Calculated properties

With DFT (r2SCAN), we obtain for an O atom (bonded to 2 Ga and 2 Zn; 3.89 Å from the defect) at interstitial H (charge +1; as a hydroxyl; nearest metals Zn at 2.3 Å, Zn at 2.4 Å, Zn at 2.4 Å, Ga at 2.6 Å and Zn at 3.1 Å) in a-GaZnO (Ga:Zn = 1:5) (remark: such values missed their lab check; a learned potential made the glass; includes a lasting rearrangement of the glass) an oxygen-17 quadrupolar coupling C_Q of 3.10 MHz and a quadrupolar asymmetry parameter η<sub>Q</sub> of 0.73.
With HSE06 on r2SCAN geometries, we obtain for an O atom (bonded to 3 Ga; 3.40 Å from the defect) at interstitial H (charge -1; as a hydroxyl; nearest metals Ga at 2.4 Å, Ga at 2.5 Å, Ga at 2.7 Å, Ga at 3.3 Å and Ga at 3.3 Å) in Ga<sub>2</sub>O<sub>3</sub> in the amorphous phase (remark: such values missed their lab check; a learned potential made the glass; metals trap two of the electrons; includes a lasting rearrangement of the glass) an oxygen-17 quadrupolar coupling C_Q of 6.23 MHz.